| compound | symmetry | method | enthalpy of mixing ΔH_mix from the Cm end members In₂AlGaSe₄ and In₂AlGaTe₄ [meV per atom] |
|---|---|---|---|
| ordered In₀.₅Al₀.₂₅Ga₀.₂₅Te₀.₅Se₀.₅ | P1, No. 1 | HSE06 | 5.533 |